We ran DD-PBE0 on HSE06 geometries on Mn on Ga's site next to interstitial H in wurtzite GaN [P63mc] (charge +1, spin 2, about Cs symmetry, nucleus: Ga with 4 N at 1.91 to 1.99 Å and 1 Mn at 2.72 Å, 2.72 Å from the atom with the most spin, mean of 2 alike) and found that its ⁶⁹Ga quadrupolar coupling constant C<sub>Q</sub> is -20.5 MHz and its spin density integrated over the atom's Voronoi cell is 0.006 electrons.